First-principles data

Q: What does r2SCAN, against HSE06's band edges give for a K dopant on a Ra site (K_Ra) in H2MgO2Ra2 [I4/mmm]?
A: The defect's donor level, below the conduction-band bottom is 2.03 eV, the defect's acceptor level, above the valence-band top is 1.91 eV and the defect's deepest level, from the nearer band edge is 1.91 eV.

Task: estimate the r2SCAN, against HSE06's band edges result for interstitial Ru in SrCaO2 [I41/amd].
Answer: defect's donor level, below the conduction-band bottom 1.88 eV, defect's acceptor level, above the valence-band top 3.36 eV and defect's deepest level, from the nearer band edge 2.28 eV

Task: estimate the r2SCAN, against HSE06's band edges result for a Co dopant on a Ni site (Co_Ni) in Ni3O8Zn2 [C2/m].
Answer: defect's donor level, below the conduction-band bottom 1.30 eV, defect's deepest level, from the nearer band edge 1.02 eV, defect's acceptor level, above the valence-band top 1.70 eV, defect's classical barrier to capture 3.08 eV and peak energy of the acceptor's emission 1.18 eV

Q: What does r2SCAN, against HSE06's band edges give for interstitial K in SrYScO4 [Pnma]?
A: The defect's donor level, below the conduction-band bottom is 1.06 eV and the defect's deepest level, from the nearer band edge is 1.06 eV.

Q: What does r2SCAN, against HSE06's band edges give for an Ag interstitial defect (Ag_i) in ordered HfGe0.5Si0.5O4 [P-1]?
A: The defect's donor level, below the conduction-band bottom is 1.84 eV, the defect's deepest level, from the nearer band edge is 1.84 eV and the defect's acceptor level, above the valence-band top is 4.49 eV.

Q: What does r2SCAN+rVV10, against HSE06's band edges give for a Pb dopant on a Bi site (Pb_Bi) in Bi3IO4 [P4/mmm]?
A: The defect's donor level, below the conduction-band bottom is 0.96 eV, the dopant acceptor level above the valence-band top is 1.46 eV and the defect's deepest level, from the nearer band edge is 0.96 eV.

Q: What does r2SCAN+rVV10, against HSE06's band edges give for P on S's site in K2S [Amm2]?
A: The defect's donor level, below the conduction-band bottom is 2.36 eV, the defect's acceptor level, above the valence-band top is 1.81 eV and the defect's deepest level, from the nearer band edge is 1.42 eV.

Task: estimate the a hydrogen-like model (on r2SCAN's band mass) result for interstitial Cu in ScAl3N4 [Cmmm] (remark: a hydrogen-like estimate).
Answer: defect's donor level, below the conduction-band bottom 0.01 eV and defect's deepest level, from the nearer band edge 0.01 eV

Task: estimate the r2SCAN, against HSE06's band edges result for Ag on Sr's site in Sr6O5S [C2/m].
Answer: defect's donor level, below the conduction-band bottom 3.72 eV, height of Ag's acceptor level above the valence-band top 1.15 eV and defect's deepest level, from the nearer band edge 1.15 eV

Task: estimate the r2SCAN, against HSE06's band edges result for a Be dopant on an Al site (Be_Al) in AlPSZn [Pca21].
Answer: defect's donor level, below the conduction-band bottom 3.08 eV, defect's acceptor level, above the valence-band top 0.34 eV and defect's deepest level, from the nearer band edge 0.34 eV

Task: estimate the r2SCAN, against HSE06's band edges result for a K interstitial defect (K_i) in YAlO3 (yttrium orthoaluminate) [Pnma].
Answer: defect's donor level, below the conduction-band bottom 2.21 eV and defect's deepest level, from the nearer band edge 2.21 eV

Task: estimate the r2SCAN+rVV10, against HSE06's band edges result for a H interstitial defect (H_i) in I2NbSeTe [P-1].
Answer: defect's donor level, below the conduction-band bottom 0.92 eV, defect's acceptor level, above the valence-band top 0.53 eV, defect's deepest level, from the nearer band edge 0.53 eV and formation energy of interstitial H⁺ at the valence-band top, from H2 gas 1.37 eV

Q: What does r2SCAN, against HSE06's band edges give for a Ni dopant on a Cu site (Ni_Cu) in CuKS4 [C2/c]?
A: The defect's donor level, below the conduction-band bottom is 1.98 eV, the dopant acceptor level above the valence-band top is 1.45 eV and the defect's deepest level, from the nearer band edge is 1.17 eV.

Task: estimate the r2SCAN, against HSE06's band edges result for a H interstitial defect (H_i) in Sr3TeO6 (strontium orthotellurate) [P21/c].
Answer: defect's donor level, below the conduction-band bottom 1.26 eV, defect's acceptor level, above the valence-band top 3.88 eV, defect's deepest level, from the nearer band edge 1.26 eV and formation energy of interstitial H⁺ at the valence-band top, from H2 gas -1.74 eV

Q: What does r2SCAN, against HSE06's band edges give for interstitial Cu in ThSiO4 [I41/a]?
A: The defect's donor level, below the conduction-band bottom is 1.32 eV, the defect's acceptor level, above the valence-band top is 5.43 eV and the defect's deepest level, from the nearer band edge is 2.31 eV.

Task: estimate the r2SCAN, against HSE06's band edges result for interstitial H in ScZrNbSi3O12 [I41md].
Answer: defect's donor level, below the conduction-band bottom 0.81 eV, defect's deepest level, from the nearer band edge 0.81 eV and formation energy of interstitial H⁺ at the valence-band top, from H2 gas -2.06 eV

Task: estimate the r2SCAN, against HSE06's band edges result for a H interstitial defect (H_i) in Cu2ZnSiSe4 (copper zinc silicon selenide) [Pmn21].
Answer: defect's donor level, below the conduction-band bottom 1.00 eV, defect's acceptor level, above the valence-band top 0.67 eV, defect's deepest level, from the nearer band edge 0.67 eV and formation energy of interstitial H⁺ at the valence-band top 1.26 eV

Q: What does r2SCAN, against HSE06's band edges give for an Ag interstitial defect (Ag_i) in Ca2MgO3 [P-3m1]?
A: The defect's donor level, below the conduction-band bottom is 1.10 eV and the defect's deepest level, from the nearer band edge is 1.10 eV.

Task: estimate the r2SCAN, against HSE06's band edges result for a Cl interstitial defect (Cl_i) in Sr2GeO4 (strontium orthogermanate) [I4/mmm].
Answer: defect's donor level, below the conduction-band bottom 2.75 eV

Task: estimate the r2SCAN, against HSE06's band edges result for interstitial Cl in ZnSiN2 [I-42d].
Answer: defect's donor level, below the conduction-band bottom 1.36 eV, defect's acceptor level, above the valence-band top 3.23 eV and defect's deepest level, from the nearer band edge 1.36 eV

Task: estimate the a hydrogen-like model (on r2SCAN's band mass) result for In on Cd's site in MgCd5Sn6As12 [C2] (remark: a hydrogen-like estimate).
Answer: defect's donor level, below the conduction-band bottom 0.00 eV and defect's deepest level, from the nearer band edge 0.00 eV

Q: What does r2SCAN+rVV10, against HSE06's band edges give for the Se vacancy (V_Se) in As2MgSe2Sr3Zn [R3m]?
A: The defect's donor level, below the conduction-band bottom is 0.38 eV and the defect's deepest level, from the nearer band edge is 0.38 eV.

Task: estimate the r2SCAN, against HSE06's band edges result for interstitial Na in ErOF [P21/c] (remark: 4f levels left out).
Answer: defect's donor level, below the conduction-band bottom 0.92 eV and defect's deepest level, from the nearer band edge 0.92 eV

Q: What does r2SCAN, against HSE06's band edges give for interstitial H in stannite Cu2ZnGeS4 [I-42m]?
A: The defect's donor level, below the conduction-band bottom is 0.50 eV, the defect's acceptor level, above the valence-band top is 1.14 eV, the defect's deepest level, from the nearer band edge is 0.50 eV and the formation energy of interstitial H⁺ at the valence-band top is 1.05 eV.